First-principles data

According to DFT-HSE06, an oxygen vacancy with H added, close to the interface between Al2O3 and 4H-SiC(0001) (0.8 Å into a-Al2O3 from interface 1 (a-Al2O3 on Si-face (0001) 4H-SiC)) (remark: one site in one model; the passivant doesn't stay bonded at the defect; this method missed its lab check) has an isotropic hyperfine coupling constant A_iso of the 29Si nucleus with the most spin density, charge state +2 of -338.1 MHz.